Simulation summary

Calculations on WP (space group P-6m2) with GGA-PBE yield a crystal density of 12.16 g/cc, an avg. NN distance r_NN of 2.469 Å, a unit-cell parameter a of 3.247 Å, a unit cell dimension c of 3.214 Å and an average W-site bond length (6 nearest neighbors) of 2.469 Å. When WP (MnP-type, Pnma) is measured, the density is 12.3 g/cm³.
Calculations on ordered Ga0.6In0.4P (space group R3m) with GGA-PBE yield a crystal density of 4.274 g/cc, an avg. NN distance r_NN of 2.419 Å, a unit-cell parameter a of 4.020 Å, a unit cell dimension c of 49.44 Å and an average In-site bond length (4 nearest neighbors) of 2.530 Å.